formula, space group, functional, result
RbK2P, Fm-3m, BEEF-vdW, Poisson's ratio (Voigt–Reuss–Hill average) 0.288; longitudinal sound speed in the polycrystalline material 3.159 km s⁻¹; transverse sound velocity vt of the polycrystalline aggregate 1.724 km s⁻¹; elastic Debye temperature θD 175.7 K
Zr3P4, I-43d, HISS, volume 17.2 Å3/atom